Calculated properties

Crystal, Space group, Case, Functional, Remark, Result
tantalum nitride (TaN), "P-6m2, No. 187", "bound Cl–vacancy pair, with the vacancy on the Ta site,, Cl coordinated by 6 N and 7 Ta, vacancy formation energy included, Cl referenced to Cl₂ gas and removed Ta to elemental Ta", r²SCAN+rVV10 on rescaled r²SCAN geometries, not checked against measurements, solution energy without ZPE correction 7.00 eV; ZPE-corrected solution energy (ZPE from r2SCAN) 7.04 eV
niobium carbide (NbC), "Fm-3m, No. 225", Mn at an interstitial site, optB86b-vdW on r²SCAN geometries, not checked against measurements, solution energy of Mn relative to bulk Mn 4.80 eV
molybdenum carbide (Mo₂C), "Pbcn, No. 60", vanadium at an interstitial site, r2SCAN, not checked against measurements, solution energy of V relative to bulk V 3.96 eV
tantalum nitride (Ta₅N₆), "P6₃/mcm, No. 193", W at an interstitial site, RPBE on r²SCAN geometries, not checked against measurements, solution energy of W relative to bulk W 3.73 eV
molybdenum silicide (MoSi₂), "I4/mmm, No. 139", Re substitutional on Mo, r2SCAN, not checked against measurements; may not be converged with the cell's size, "Re impurity formation energy, referenced to bulk Re and bulk Mo 0.28 eV"
nickel silicide (Ni₃Si), "Pm-3m, No. 221", Li substitutional on Si, PBEsol on r²SCAN geometries, not checked against measurements, "Li impurity formation energy, referenced to bulk Li and bulk Si 2.32 eV"
hafnium nitride (HfN), "Fm-3m, No. 225", Sn substitutional on N, RPBE on r²SCAN geometries, not checked against measurements, solution energy of Sn relative to bulk Sn and N₂ 9.85 eV
nickel silicide (Ni₂Si), "Pnma, No. 62", "bound P–vacancy pair, with the vacancy on the Si site,, P coordinated by 9 Ni, vacancy formation energy included, P from PH₃ releasing H₂, removed Si referenced to elemental Si", RPBE on rescaled r²SCAN geometries, not checked against measurements, solution energy without ZPE correction 0.58 eV; ZPE-corrected solution energy (ZPE from r2SCAN) 0.41 eV
Ti₂CN, "I4₁/amd, No. 141", "Bi substitutional on Ti, ordered phase of the alloy", RPBE on r²SCAN geometries, not checked against measurements, "Bi impurity formation energy, referenced to bulk Bi and bulk Ti 8.95 eV"
interstitial Li in amorphous Cu₅₀Ta₅₀, -, "relaxed from the largest voids, site-averaged", r2SCAN, not checked against measurements; a learned potential made the glass, "solution energy relative to bulk Li 0.58 eV; insertion energy at the transition state of the easiest hop, with respect to bulk Li 1.50 eV"
iridium silicide (IrSi), "Pnma, No. 62", Ta substitutional on Si, PBEsol on r²SCAN geometries, not checked against measurements, "Ta impurity formation energy, referenced to bulk Ta and bulk Si 1.51 eV"
titanium silicide (Ti₅Si₃), "P6₃/mcm, No. 193", "Ar at an interstitial site, Ar dissolved from Ar gas into its most stable position, adjacent to 6 Ti", PBEsol on rescaled r²SCAN geometries, not checked against measurements, solution energy without ZPE correction 4.45 eV; ZPE-corrected solution energy (ZPE from r2SCAN) 4.49 eV
Mo3Si, Pm-3n, "Sn on Si's site, rich limits set by the pure elements or spontaneous vacancies, ignoring other compounds", r2SCAN, not checked against measurements, "defect formation energy of dissolved Sn, Mo-rich chemical potentials, bulk Sn reference 0.41 eV; defect formation energy of dissolved Sn, Si-rich chemical potentials, bulk Sn reference 1.74 eV"
a-ZrSiO₄, -, "one Kr atom, lowest-energy solute site in one amorphous cell, centred 2.37 Å from the nearest atom of the solute-free host, minimum solute–host separation r(Kr–O) = 2.79 Å", rev-vdW-DF2 on r²SCAN+rVV10 geometries, not checked against measurements; a learned potential made the glass, "solution energy E_sol (gas-phase reference, negative = bound) 0.71 eV"
RuAl, Pm-3m, Re on Al's site, RPBE on r²SCAN geometries, not checked against measurements, "Re impurity formation energy, referenced to bulk Re and bulk Al 0.95 eV"
zirconium carbide (ZrC), "Fm-3m, No. 225", "K substitutional on Zr, chemical potentials bounded by the elemental phases or spontaneous vacancy formation, competing compounds not considered", optB86b-vdW on r²SCAN geometries, not checked against measurements, "defect formation energy of dissolved K, Zr-rich chemical potentials, bulk K reference 8.51 eV; defect formation energy of dissolved K, C-rich chemical potentials, bulk K reference 7.32 eV"
tantalum boride (TaB₂), "P6/mmm, No. 191", "bound F–vacancy pair, with the vacancy on the B site,, F adjacent to 1 B, including the cost of creating the vacancy, HF as F source with H₂ as by-product, elemental reservoir for the removed B", r2SCAN, "not checked against measurements; the real crystal is probably full of vacancies, unlike this ideal one", solution energy without ZPE correction 3.65 eV; E_sol (with ZPE) 3.61 eV
interstitial Na in amorphous Ir₄₅Ta₅₅, -, "relaxed from the largest voids, site-averaged", PBEsol on r²SCAN geometries, not checked against measurements; a learned potential made the glass, "solution energy relative to bulk Na 2.60 eV; insertion energy at the transition state of the easiest hop, with respect to bulk Na 4.09 eV"
niobium nitride (NbN), "P-6m2, No. 187", "bound C–vacancy pair, with the vacancy on the N site,, C neighbouring 6 Nb and 2 N, vacancy creation included, C from CH₄ precursor giving off H₂, N removed to its elemental phase", r²SCAN+rVV10 on rescaled r²SCAN geometries, not checked against measurements, solution energy without ZPE correction 3.15 eV; ZPE-corrected solution energy (ZPE from r2SCAN) 2.60 eV
rhodium silicide (RhSi), "Pnma, No. 62", "Fe substitutional on Rh, chemical potentials bounded by the elemental phases or spontaneous vacancy formation, competing compounds not considered", r2SCAN, not checked against measurements, "defect formation energy of dissolved Fe, Rh-rich chemical potentials, bulk Fe reference 1.42 eV; defect formation energy of dissolved Fe, Si-rich chemical potentials, bulk Fe reference -0.27 eV"
zirconium silicide (ZrSi₂), "Cmcm, No. 63", W substitutional on Zr, optB86b-vdW on r²SCAN geometries, not checked against measurements, "W impurity formation energy, referenced to bulk W and bulk Zr 2.80 eV"
IrAl intermetallic, "Pm-3m, No. 221", Cu substitutional on Ir, optB86b-vdW on r²SCAN geometries, not checked against measurements; may not be converged with the cell's size, "Cu impurity formation energy, referenced to bulk Cu and bulk Ir 1.18 eV"
molybdenum phosphide (MoP), "P-6m2, No. 187", "Re substitutional on Mo, chemical potentials bounded by the elemental phases or spontaneous vacancy formation, competing compounds not considered", PBEsol on r²SCAN geometries, not checked against measurements, "defect formation energy of dissolved Re, Mo-rich chemical potentials, bulk Re reference 0.88 eV; defect formation energy of dissolved Re, P-rich chemical potentials, bulk Re reference -0.64 eV"
an extra B atom in amorphous Pd80Si20, -, "relaxed from the largest voids, mean over sites", RPBE on r²SCAN geometries, not checked against measurements; a learned potential made the glass, "solution energy relative to bulk B -0.22 eV; insertion energy at the transition state of the easiest hop, with respect to bulk B 0.30 eV"